Calculated properties

pristine cobalt (0001) substrate, surface Co atom (bonded to 9 Co, and to Si of the adsorbate; level with the adsorbate-free surface's top heavy atom; one of 2 alike) beside the adsorbed product of the step SiMe3* → SiMe2* + Me* (earlier: SiMe3(NMe2) dissociates at its bond to NMe2), surface coverage 1.19 nm⁻²
functional: r2SCAN on r2SCAN+rVV10 geometries
remark: the product may have lower forms
ground-state Bader charge of Co: -0.24 e
Bader atomic charge q(Co) in the core-hole final state, hole charge counted: -0.29 e
spin magnetic moment localised on the cobalt site in the ground state (GS): 1.55 μ_B
local spin moment m$_{s}$(Co) with the core hole present: 0.33 μ_B

CoSi$_{2}$(111) (bare, Si-Co-Si termination), surface Co atom (bonded to H and 7 Si; 0.5 Å below the adsorbate-free surface's top heavy atom) beside reacted SiH4 (split into SiH3 (on Co) and H (on Co and Si)), surface coverage 0.91 nm⁻²
functional: r2SCAN on r2SCAN+rVV10 geometries
remark: other products may be lower
ground-state Bader charge of Co: -0.90 e
Bader atomic charge q(Co) in the core-hole final state, hole charge counted: -0.65 e

one Co adatom on freestanding monolayer h-BN with a single V_B, in-plane lattice expanded by 4% biaxially, adsorbed state, relaxed
functional: r2SCAN+rVV10
net Bader charge of Co: 1.30 e
atomic moment of cobalt by Hirshfeld analysis: 2.82 μ_B
N↑ − N↓: 4 μ_B
d$_{min}$(Co–N): 1.77 Å